Calculated properties

With RPBE//r2SCAN+rVV10, we obtain for the reaction O-H* + O-MoCl4* → (O)2MoCl3* + HCl (later ligand exchange; following O-H* + MoCl5 → O-MoCl4* + HCl; the grafted Mo is bonded to one O and one OH of the surface) on a-SiO$_{2}$ surface, OH coverage 4.1 nm⁻² (1.45 nm² simulation cell) (remark: r2SCAN+rVV10 missed its lab check on barriers; a higher saddle may lie on the way; one patch of a glass that a learned potential made) a barrier height of 0.71 eV, an activation energy of the reverse reaction starting from the adsorbed products of 0.04 eV and a max(E$_{j}$ − E$_{i}$) over all states i and later states j of the reaction path, including the desorbed state of 0.71 eV.

With ωB97M-V//r2SCAN+rVV10 with a CCSD(T) cluster correction, we obtain for the etch step (*Ge)(*Si)SiF2 + HF(g) → (*Si)SiF3 + *GeH (HF breaking the Si-Ge back bond; once the site has reacted with 1 F2; Ge in place of one of the site's Si neighbours) on (2×1)-reconstructed Si(100) carrying one F on every dimer atom (in-plane supercell area: 1.18 nm2) (remark: r2SCAN+rVV10 missed its lab check on barriers) an activation barrier relative to the adsorbed state of 1.66 eV, a transition-state energy relative to the separated reactants of 1.35 eV, a barrier height for the reverse reaction of 2.47 eV and an overall barrier (largest rise from any state to a later one) of 1.66 eV.

Calculations on the reaction C7H5O2* + H* → C6H6 + CO2* at a full inhibitor layer of benzoic acid (bound by PhCOOH + NH2* → C7H5O2* + NH3; 4.3 per nm²) on amorphous Si$_{3}$N$_{4}$ with surface densities of 4.3 NH$_{2}$ and 4.3 NH per nm² (1.16 nm² periodic slab model) with r2SCAN+rVV10 (remark: this method missed its lab check on layers' densities and losses; its edge-sharing tetrahedra may be unusually reactive; one patch of a glass that a learned potential made; the slab has a lower form) yield an activation energy E$_{a}$ of 3.80 eV, a heat of reaction at the DFT energy level (ΔE), to adsorbed products of 0.33 eV, a ΔE$_{rxn}$ to the separated products of 0.86 eV and an E$_{des}$ of the gaseous product of 0.53 eV.